First-principles data

amorphous SiO<sub>2</sub> film surface with an areal OH density of 4.1/nm², reaction O-H* + HfCl4 → O-HfCl3* + HCl at a full inhibitor layer of (tert-butyl)(dimethylamino)dimethylsilane (bound by SiMe2(tBu)(NMe2) + H* → SiC6H15* + C2H7N; 2.1 per nm²), 1.45 nm² surface unit cell, gas-phase pressure of 10 Pa | transition-state theory on optB88-vdW//r2SCAN+rVV10 (remark: not checked against measurements; one patch of a glass that a learned potential made; the slab has a lower form; with estimated vibrations) | Arrhenius activation energy at 250 °C, relative to the adsorbed state: 0.79 eV | base-10 logarithm of the unimolecular rate constant from the adsorbed state in s⁻¹ at 250 °C: 5.5 | base-10 logarithm of the reverse rate coefficient in s⁻¹ at 250 °C: 11.3 | log10 of the reaction probability at 250 °C: -3.8
Si(100)-(2×1), with one NH2 and one H on each dimer, and every NH2 on the same side of the row, reaction [C4H9S]* + MoO2Cl2 → Cl* + [C4H9S]MoO2Cl at a full inhibitor layer of butanethiol (bound by BuSH + NH2* → C4H9S* + NH3; 3.4 per nm²), 1.18 nm² cell, gas at 10 Pa | transition-state theory on HSE06-D3(BJ)//r2SCAN+rVV10 (remark: not checked against measurements; an unconfirmed saddle; with estimated vibrations) | Arrhenius activation energy at 400 °C, relative to the adsorbed state: 1.15 eV | base-10 logarithm of the unimolecular rate constant from the adsorbed state in s⁻¹ at 400 °C: 1.7 | base-10 logarithm of the reverse rate coefficient in s⁻¹ at 400 °C: 3.1 | log10 of the reaction probability at 400 °C: -12.0
OH- and NH-terminated β-Si<sub>3</sub>N<sub>4</sub>(0001) (6.0 OH/nm², 6.0 NH/nm²), reaction Mo(PhEt)2 → Mo(PhEt)* + PhEt (Mo(PhEt)2 = bis(ethylbenzene)molybdenum), 1.50 nm² surface unit cell, gas-phase pressure of 10 Pa | transition-state theory on optB88-vdW//r2SCAN+rVV10 (remark: r2SCAN+rVV10 missed its lab check on sticking probabilities; a higher saddle may lie on the way; a lower path may exist; an upper limit; the slab has a lower form; with estimated vibrations) | Arrhenius activation energy at 250 °C, relative to the adsorbed state: 2.19 eV | base-10 logarithm of the unimolecular rate constant from the adsorbed state in s⁻¹ at 250 °C: -8.3 | log10 of the reaction probability at 250 °C: -17.1
HfO<sub>2</sub>(-111) (monoclinic, hydroxylated, terminal OH 2.3/nm², bridging OH 2.3/nm²), reaction O-H* + Hf(NMe2)4 → O-Hf(NMe2)3* + HNMe2 (Hf(NMe2)4 = tetrakis(dimethylamido)hafnium) at a full inhibitor layer of aniline (bound by aniline + OH* → C6H6N* + H2O; 4.6 per nm²), less one molecule per cell,, 1.31 nm² surface unit cell, gas-phase pressure of 10 Pa | transition-state theory on HSE06-D3(BJ)//r2SCAN+rVV10 (remark: not checked against measurements; a higher saddle may lie on the way; from a constrained structure, not a true saddle; with estimated vibrations) | Arrhenius activation energy at 250 °C, relative to the adsorbed state: 3.71 eV | base-10 logarithm of the unimolecular rate constant from the adsorbed state in s⁻¹ at 250 °C: -29.2 | log10 of the reaction probability at 250 °C: -41.6
GaN(0001) surface terminated by OH on three quarters of the top Ga and by H<sub>2</sub>O on the remaining quarter, reaction O-H* + Ru(tmm)(CO)3 → O-Ru(CO)3(tmm·H)* (Ru(tmm)(CO)3 = tricarbonyl(trimethylenemethane)ruthenium), 1.05 nm² surface unit cell, gas-phase pressure of 10 Pa | transition-state theory on rev-vdW-DF2//r2SCAN+rVV10 (remark: this method missed its lab check on sticking probabilities; other bonds change too; the polar slab has an unscreened field; the slab has a lower form; with estimated vibrations) | Arrhenius activation energy at 250 °C, relative to the adsorbed state: 1.27 eV | base-10 logarithm of the unimolecular rate constant from the adsorbed state in s⁻¹ at 250 °C: -0.2 | log10 of the forward turnover frequency in s⁻¹ at 250 °C, neglecting the reverse reaction: -10.1
clean copper (111) surface, reaction [C5H4N]* + Ru(chd)(CO)3 → [C5H4N]Ru(chd)(CO)2* + CO (Ru(chd)(CO)3 = tricarbonyl(1,3-cyclohexadiene)ruthenium) at a full inhibitor layer of pyridine (bound by pyridine → C5H4N* + ½ H2; 4.7 per nm²), 1.48 nm² surface unit cell, gas-phase pressure of 10 Pa | transition-state theory on rev-vdW-DF2//r2SCAN+rVV10 (remark: not checked against measurements; a surface atom is drawn up, over an unknown barrier; from a constrained structure, not a true saddle; with estimated vibrations) | Arrhenius activation energy at 250 °C, relative to the adsorbed state: 3.25 eV | base-10 logarithm of the unimolecular rate constant from the adsorbed state in s⁻¹ at 250 °C: -17.3 | log10 of the reaction probability at 250 °C: -32.9
(2×1) oxygen-covered Mo(110) surface (½ ML in threefold sites), reaction [C4H9S]* + HfCl4 → Cl* + [C4H9S]HfCl3 at a full inhibitor layer of butanethiol (bound by BuSH → C4H9S* + ½ H2; 5.0 per nm²), 1.82 nm² surface unit cell, gas-phase pressure of 10 Pa | transition-state theory on rev-vdW-DF2//r2SCAN+rVV10 (remark: not checked against measurements; from a constrained structure, not a true saddle; the products lie above the transition state; the top may be a constrained point on the way into the layer; with estimated vibrations) | Arrhenius activation energy at 250 °C, relative to the adsorbed state: 1.48 eV | base-10 logarithm of the unimolecular rate constant from the adsorbed state in s⁻¹ at 250 °C: -1.6 | log10 of the reaction probability at 250 °C: -15.1
amorphous MoO3 with 4.1 OH per nm² (a model of molybdenum's native oxide), reaction O-H* + Ru(tmm)(CO)3 → O-Ru(CO)3(tmm·H)* (Ru(tmm)(CO)3 = tricarbonyl(trimethylenemethane)ruthenium) at a full inhibitor layer of bis(dimethylamino)dimethylsilane (bound by SiMe2(NMe2)2 + H* → SiC4H12N* + C2H7N; 2.0 per nm²), less one molecule per cell,, 1.46 nm² cell, gas at 10 Pa | transition-state theory on rev-vdW-DF2//r2SCAN+rVV10 (remark: not checked against measurements; an unconfirmed saddle; one patch of a glass that a learned potential made; with estimated vibrations) | Arrhenius activation energy at 250 °C, relative to the adsorbed state: 1.29 eV | base-10 logarithm of the unimolecular rate constant from the adsorbed state in s⁻¹ at 250 °C: -0.2 | base-10 logarithm of the reverse rate coefficient in s⁻¹ at 250 °C: -3.6 | log10 of the reaction probability at 250 °C: -11.4
amorphous TiO<sub>2</sub> film surface with an areal OH density of 4.1/nm², reaction O-H* + TiCl4 → O-TiCl3* + HCl at a full inhibitor layer of acetylacetone (enol) (bound by Hacac + OH* → C5H7O2* + H2O; 2.0 per nm²), 1.46 nm² surface unit cell, gas-phase pressure of 10 Pa | transition-state theory on ωB97M-V//r2SCAN+rVV10 (remark: not checked against measurements; from a constrained structure, not a true saddle; one patch of a glass that a learned potential made; the products lie above the transition state; with estimated vibrations) | Arrhenius activation energy at 250 °C, relative to the adsorbed state: 0.54 eV | base-10 logarithm of the unimolecular rate constant from the adsorbed state in s⁻¹ at 250 °C: 7.9 | log10 of the reaction probability at 250 °C: 0.0
bare (100) face of TiN, reaction [C4H9S]* + ZnEt2 → Et* + [C4H9S]ZnEt (ZnEt2 = diethylzinc) at a full inhibitor layer of butanethiol (bound by BuSH → C4H9S* + ½ H2; 5.6 per nm²), less one molecule per cell,, 1.78 nm² surface unit cell, gas-phase pressure of 10 Pa | transition-state theory on optB88-vdW//r2SCAN+rVV10 (remark: not checked against measurements; the reference layer relaxed to a lower form; with estimated vibrations) | Arrhenius activation energy at 250 °C, relative to the adsorbed state: 0.99 eV | base-10 logarithm of the unimolecular rate constant from the adsorbed state in s⁻¹ at 250 °C: 3.8 | base-10 logarithm of the reverse rate coefficient in s⁻¹ at 250 °C: 11.0 | Arrhenius activation energy for desorption of the gaseous product at 250 °C: 0.96 eV | common logarithm of k<sub>des</sub> in s⁻¹ for the volatile product at 250 °C: 8.2 | log10 of the reaction probability at 250 °C: -11.0
Si<sub>0.5</sub>Ge<sub>0.5</sub>(100) with Si–Ge dimers each carrying OH on the Si and H on the Ge, the OH alternating sides along the row, reaction Mo(CO)6 → Mo(CO)5* + CO, 1.22 nm² surface unit cell, gas-phase pressure of 10 Pa | transition-state theory on r2SCAN+rVV10 (remark: this method missed its lab check on sticking probabilities; one random arrangement of the alloy) | Arrhenius activation energy at 250 °C, relative to the adsorbed state: 1.28 eV | log10 of the prefactor of the reaction from the adsorbed state in s⁻¹ at 250 °C: 12.7 | base-10 logarithm of the unimolecular rate constant from the adsorbed state in s⁻¹ at 250 °C: 0.4 | base-10 logarithm of the reverse rate coefficient in s⁻¹ at 250 °C: 8.3 | log10 of the reaction probability at 250 °C: -11.7
(2×1) oxygen-covered W(110) surface (½ ML in threefold sites), reaction RuCp2 → C10H9Ru* + H* (by C-H scission, on the surface's metal atoms; RuCp2 = bis(cyclopentadienyl)ruthenium), 1.13 nm² surface unit cell, gas-phase pressure of 10 Pa | transition-state theory on optB88-vdW//r2SCAN+rVV10 (remark: r2SCAN+rVV10 missed its lab check on sticking probabilities) | Arrhenius activation energy at 250 °C, relative to the adsorbed state: 0.61 eV | base-10 logarithm of the unimolecular rate constant from the adsorbed state in s⁻¹ at 250 °C: 6.2 | base-10 logarithm of the reverse rate coefficient in s⁻¹ at 250 °C: 4.9 | log10 of the reaction probability at 250 °C: -3.6